Simulation summary

tetragonal strontium iridium copper arsenide (Sr<sub>2</sub>Ir<sub>3</sub>CuAs<sub>4</sub>) [P-4m2, no. 115] was studied in r²SCAN, where its enthalpy of formation equals -0.62 eV/atom.

tetragonal PaAsSe [I4/mmm, no. 139] was studied in r²SCAN, where its enthalpy of formation equals -1.32 eV/atom.

tetragonal Y-Sc-Zn compound YScZn<sub>2</sub> [P4/mmm, no. 123] was studied in r²SCAN, where its enthalpy of formation equals -0.39 eV/atom.

Within r²SCAN, hexagonal rhodium indium germanide (RhInGe) [P-62m, no. 189] is found to have an enthalpy of formation of -0.30 eV/atom.

Within r²SCAN, tetragonal La-Cu-Zn compound LaCu<sub>2</sub>Zn<sub>2</sub> [I4/mmm, no. 139] is found to have an enthalpy of formation of -0.24 eV/atom.

triclinic rubidium strontium iron bromide (RbSrFe<sub>2</sub>Br<sub>8</sub>) [P1, no. 1] was studied in r2SCAN+U+rVV10, where its enthalpy of formation equals -1.33 eV/atom.

Fe19Si12O48 [P-1] was studied in r2SCAN+U, where its enthalpy of formation equals -2.27 eV/atom.

Within r2SCAN+U, trigonal Rb<sub>3</sub>NpP<sub>2</sub>O<sub>8</sub> [P-3m1, no. 164] is found to have an enthalpy of formation of -2.75 eV/atom.

Sr2Au3Sn6 [P-62m] was studied in r²SCAN, where its enthalpy of formation equals -0.41 eV/atom.

Within r2SCAN+rVV10, monoclinic C<sub>14</sub>H<sub>18</sub>N<sub>4</sub>O<sub>2</sub>S<sub>2</sub>Si [C2, no. 5] is found to have an enthalpy of formation of -0.23 eV/atom.

Ti3Sn2O10 [Cmm2] was studied in r²SCAN, where its enthalpy of formation equals -2.71 eV/atom.

Within r²SCAN, Ge2PoO6 [P-31m] is found to have an enthalpy of formation of -1.58 eV/atom.